{"compound": "MnNiZn₆", "space_group": "I4/mmm", "method": "r2SCAN+rVV10", "remark": "doubtful: it includes the strain energy of another functional's geometry", "ΔEf [eV per atom]": -0.12}
{"compound": "Cs₃RbK₂As₂", "space_group": "P3m1", "method": "PET-MAD-S 1.6 (machine-learned potential)", "K0 [GPa]": 12}